K2TaNbO6 [Fm-3m], (001) in-plane biaxial strain of -2.4% / PBE / cell volume per atom 12.5 Å³/atom
HfTaN2 [P4/mmm] / PBE / D(E) averaged from about 0.2 eV below to about 0.2 eV above EF 0.399 states/eV per atom / ⟨vF⟩ 9.105 10⁵ m/s
Pt6Ge2Si [P-6], (11-20) in-plane biaxial strain of -0.8% / r²SCAN / c lattice constant 3.555 Å / density 16.33 g/cm³ / mean nearest-neighbour distance 2.462 Å / shortest Pt–neighbor distance in the first coordination shell 2.381 Å / longest Pt–X distance (X = first-shell neighbor) 2.988 Å / ε⊥ (normal to the (11-20) plane) 1.477 %
LaBiGa2O6 [P4/mmm], under an applied pressure of 12 GPa / PBE / a 3.833 Å / c lattice constant 7.656 Å / density 8.611 g/cm³ / mean nearest-neighbour distance 2.072 Å / shortest Ga–neighbor distance in the first coordination shell 1.906 Å / longest Ga–X distance (X = first-shell neighbor) 1.922 Å
ordered Mg0.5Zn0.5O [Pmc21], +3% strain along [100], no Poisson relaxation / rigid-ion Morse (force field) / strain energy per atom 6.102 meV atom⁻¹ / stress along the uniaxial loading direction (positive for tension) 5.393 GPa
hexagonal close-packed Y, under an applied pressure of 4 GPa / PBE / a 3.544 Å / c lattice constant 5.536 Å / density 4.903 g/cm³ / mean nearest-neighbour distance 3.442 Å / shortest Y–neighbor distance in the first coordination shell 3.442 Å / longest Y–X distance (X = first-shell neighbor) 3.544 Å [observed: Y (hcp, P63/mmc) at ambient pressure: density = 4.472 g/cm³; Y (α, P63/mmc) at ambient pressure: a = 3.648 Å (powder, minor phase in V-Ti-Cr-Fe alloy, XRD Rietveld refinement)]
Ga [Cmce], uniaxial strain ∥ [010]: -1.6% / MACE-MPA-0 (machine-learned potential) / lowest zone-center optical phonon frequency (negative if imaginary) 59.24 1/cm
CuFeSe2 [P-42m], (001) in-plane biaxial strain of -1.5% / PBEsol / a 5.266 Å / c lattice constant 5.400 Å / density 6.151 g/cm³ / mean nearest-neighbour distance 2.360 Å / shortest Cu–neighbor distance in the first coordination shell 2.394 Å / longest Cu–X distance (X = first-shell neighbor) 2.700 Å [observed: unstrained CuFeSe2 (eskebornite, Pm-3m): density = 5.44 g/cm³ (calculated from X-ray cell)]